Calculated properties

iridium(III) iodide in C2/m was studied in r2SCAN+rVV10, where its mean Bader charge (Ir) equals 0.17 e and its mean Bader charge (I) equals -0.06 e.

Within r2SCAN+U, Ni3O4 in Fd-3m is found to have a mean Bader charge (Ni) of 1.43 e and a mean Bader charge (O) of -1.07 e.

Within r2SCAN+rVV10, C11H21NO4 in P21 is found to have a mean Bader charge (C) of 0.39 e, a mean Bader charge (H) of 0.08 e, a mean Bader charge (O) of -1.21 e and a mean Bader charge (N) of -1.24 e.

HAs2PO6 in P21/c was studied in r2SCAN+rVV10, where its mean Bader charge (H) equals 0.63 e, its mean Bader charge (As) equals 1.90 e, its mean Bader charge (P) equals 3.87 e and its mean Bader charge (O) equals -1.38 e.

Within r2SCAN+U, CeAgCs2Cl6 in Fm-3m is found to have a mean Bader charge (Cs) of 0.90 e, a mean Bader charge (Ag) of 0.65 e, a mean Bader charge (Ce) of 2.05 e and a mean Bader charge (Cl) of -0.75 e.

Ta4VMo3 in Pmmm was studied in DFT-r2SCAN, where its mean Bader charge (Ta) equals 0.40 e, its mean Bader charge (V) equals 0.38 e and its mean Bader charge (Mo) equals -0.66 e.

Within r2SCAN+rVV10, NpCl6 in R-3 is found to have a mean Bader charge (Np) of 2.37 e and a mean Bader charge (Cl) of -0.40 e.

Within r2SCAN+rVV10, Bi4Zn2SrBa in I4mm is found to have a mean Bader charge (Ba) of 1.24 e, a mean Bader charge (Sr) of 1.38 e, a mean Bader charge (Zn) of 0.20 e and a mean Bader charge (Bi) of -0.75 e.

Fe2Sr3O7 in I4/mmm was studied in r2SCAN+U, where its mean Bader charge (Sr) equals 1.61 e, its mean Bader charge (Fe) equals 1.95 e and its mean Bader charge (O) equals -1.25 e.

HfCuSiAs in P4/nmm was studied in DFT-r2SCAN, where its mean Bader charge (Hf) equals 1.65 e, its mean Bader charge (Cu) equals 0.12 e, its mean Bader charge (Si) equals -0.64 e and its mean Bader charge (As) equals -1.13 e.

Within DFT-r2SCAN, Fe6Ge5 in C2/m is found to have a mean Bader charge (Fe) of 0.18 e and a mean Bader charge (Ge) of -0.22 e.

Within r2SCAN+rVV10, C20H20Cl2CoN4O10 in P-1 is found to have a mean Bader charge (N) of -1.33 e, a mean Bader charge (H) of 0.20 e, a mean Bader charge (Co) of 1.42 e, a mean Bader charge (C) of 0.21 e, a mean Bader charge (O) of -1.09 e and a mean Bader charge (Cl) of 3.31 e.

Within DFT-r2SCAN, Hf3Y2Ge4 in P41212 is found to have a mean Bader charge (Y) of 1.58 e, a mean Bader charge (Hf) of 1.26 e and a mean Bader charge (Ge) of -1.74 e.

Within DFT-r2SCAN, Ba4Sr8Ca in R-3m is found to have a mean Bader charge (Ba) of 0.36 e, a mean Bader charge (Sr) of -0.01 e and a mean Bader charge (Ca) of -1.33 e.

Within DFT-r2SCAN, In2RhSm in Cmcm is found to have a mean Bader charge (Sm) of 1.48 e, a mean Bader charge (Rh) of -1.28 e and a mean Bader charge (In) of -0.10 e.

Within r2SCAN+rVV10, Ra2TeF2 in I4/mmm is found to have a mean Bader charge (Ra) of 1.59 e, a mean Bader charge (Te) of -1.43 e and a mean Bader charge (F) of -0.88 e.

Within r2SCAN+rVV10, Ag2KSbBr8 in P-1 is found to have a mean Bader charge (K) of 0.87 e, a mean Bader charge (Ag) of 0.58 e, a mean Bader charge (Sb) of 1.55 e and a mean Bader charge (Br) of -0.45 e.

Within DFT-r2SCAN, Cu2As2O7 in C2/m is found to have a mean Bader charge (Cu) of 1.30 e, a mean Bader charge (As) of 2.89 e and a mean Bader charge (O) of -1.20 e.

Within DFT-r2SCAN, GaKH2 in Pnma is found to have a mean Bader charge (K) of 0.81 e, a mean Bader charge (Ga) of 0.25 e and a mean Bader charge (H) of -0.53 e.

La6RuSe5 in C2/m was studied in r2SCAN+rVV10, where its mean Bader charge (La) equals 1.53 e, its mean Bader charge (Ru) equals -2.05 e and its mean Bader charge (Se) equals -1.42 e.

Within r2SCAN+rVV10, C9H17NO6 in P21 is found to have a mean Bader charge (C) of 0.56 e, a mean Bader charge (H) of 0.21 e, a mean Bader charge (O) of -1.24 e and a mean Bader charge (N) of -1.10 e.

Within DFT-r2SCAN, AlAuSr2 in P21/m is found to have a mean Bader charge (Sr) of 1.30 e, a mean Bader charge (Au) of -2.31 e and a mean Bader charge (Al) of -0.28 e.

UThNa2N4 in P2/m was studied in DFT-r2SCAN, where its mean Bader charge (Na) equals 0.84 e, its mean Bader charge (Th) equals 2.36 e, its mean Bader charge (U) equals 2.46 e and its mean Bader charge (N) equals -1.63 e.

Cu3Pt2Fe2 in C2/m was studied in DFT-r2SCAN, where its mean Bader charge (Fe) equals 0.65 e, its mean Bader charge (Pt) equals -0.88 e and its mean Bader charge (Cu) equals 0.15 e.

rutile hafnia in P42/mnm was studied in DFT-r2SCAN, where its mean Bader charge (Hf) equals 2.75 e and its mean Bader charge (O) equals -1.38 e.

Within DFT-r2SCAN, Cu2BaSe2 in P-3m1 is found to have a mean Bader charge (Ba) of 1.33 e, a mean Bader charge (Cu) of 0.37 e and a mean Bader charge (Se) of -1.04 e.

Within DFT-r2SCAN, AlWV in Cmcm is found to have a mean Bader charge (V) of 0.68 e, a mean Bader charge (W) of -1.26 e and a mean Bader charge (Al) of 0.58 e.

CuAg3Na3Cl8 in C2/m was studied in r2SCAN+U, where its mean Bader charge (Na) equals 0.88 e, its mean Bader charge (Ag) equals 0.62 e, its mean Bader charge (Cu) equals 1.03 e and its mean Bader charge (Cl) equals -0.69 e.

Within DFT-r2SCAN, NpMgSr2S5 in Cmc21 is found to have a mean Bader charge (Sr) of 1.56 e, a mean Bader charge (Mg) of 1.68 e, a mean Bader charge (Np) of 2.04 e and a mean Bader charge (S) of -1.37 e.

Within r2SCAN+rVV10, C9H11Cl3N6Pt in P21/m is found to have a mean Bader charge (Pt) of 1.29 e, a mean Bader charge (C) of 0.30 e, a mean Bader charge (N) of -0.80 e, a mean Bader charge (H) of 0.20 e and a mean Bader charge (Cl) of -0.46 e.

AlSrBa2 in P4/mmm was studied in DFT-r2SCAN, where its mean Bader charge (Ba) equals 0.89 e, its mean Bader charge (Sr) equals -0.16 e and its mean Bader charge (Al) equals -1.62 e.

Within r2SCAN+rVV10, C4H16I4N2O2Pb in P21/c is found to have a mean Bader charge (N) of -1.12 e, a mean Bader charge (H) of 0.28 e, a mean Bader charge (Pb) of 1.01 e, a mean Bader charge (C) of 0.39 e, a mean Bader charge (O) of -1.17 e and a mean Bader charge (I) of -0.62 e.